| Formula | Space group | System | Theory | Result | experiment |
|---|---|---|---|---|---|
| ordered KI0.75Cl0.25 | Pm-3m | - | DFT-PBEsol | bulk modulus B0 13 GPa | - |
| InMo3Te3 (0001) | P63/m | 9.2 Å thick film | HSEsol | theoretical direct gap Eg,dir 0.452 eV | - |
| cubic perovskite barium stannate | - | - | MACE-MPA-0 (machine-learned potential) | longitudinal sound speed in the polycrystalline material 5.945 km/s; speed of sound (shear waves, polycrystal) 3.470 km/s; Debye temperature derived from elastic moduli 468.3 K | longitudinal speed of sound 6373 m/s (ceramic, 95% dense, ultrasonic pulse-echo), transverse speed of sound 3333 m/s (cubic perovskite), Debye temperature 522 K (ceramic, from elastic constants, 95% dense, ultrasonic pulse-echo) |
| Pb6S5Se (100) | C2/m | 19.2 Å thick film | DFT-PBE | electron affinity χ 4.10 eV | - |
| rutile titanium dioxide (001) | - | 8.8 Å thick film | DFT (r2SCAN) | electron affinity χ 3.76 eV | TiO2 (rutile, P42/mnm): electron affinity 3.9 eV (approximate) |
| PtSnZr2S8 | C2/m | atomically thin sheet, 1 monolayer | hybrid DFT (HSE06) | ionization potential 6.90 eV | - |
| LiAlO2 (lithium aluminate) | P41212 | (001) face, 4.7 Å thick film | hybrid DFT (HSE06) | electron affinity χ 2.16 eV | - |
| GeSi2N4 (010) | P21/m | 7.4 Å thick film | PET-MAD-S 1.6+D3(BJ) (machine-learned potential) | surface energy 2.96 J m-2 | - |
| CoCd3S4 | Amm2 | - | RPBE | total magnetic moment per atom 0.38 μ_B/atom | - |
| PtTe (10-10) | P63/mmc | 7.3 Å thick film | DFT-PBE | work function φ 4.46 eV | - |
| orthorhombic osmium diboride | Pmmn | neutral B-site vacancy (V_B), 24-atom supercell, B-rich conditions | DFT-PBE | E_f 0.90 eV | - |
| Ag3Li (100) | I4/mmm | 5.9 Å thick film | DFT (LDA) | work function φ 4.33 eV | - |
| CdMg2O3 (10-10) | P-3m1 | 10.8 Å thick film | PET-OMat-S (machine-learned potential) | surface energy 2.16 J m-2 | - |
| ordered Hf0.5Zr0.5N | P-6m2 | neutral Hf-site vacancy (V_Hf), 36-site supercell | DFT-PBE | mean outward displacement of first-shell atoms from the defect site 0.115 angstrom; maximum atomic displacement in the host lattice 0.119 angstrom | - |
| Al2ScInO6 (010) | P21/c | 10.3 Å thick film | DFT-PBE | ionization potential 6.07 eV | - |
| cubic aluminum phosphide (110) | - | 13.5 Å thick film | DFT-PBE | theoretical E_gap 1.09 eV | bulk AlP (zincblende, F-43m): band gap 2.45 eV (298 K, indirect) |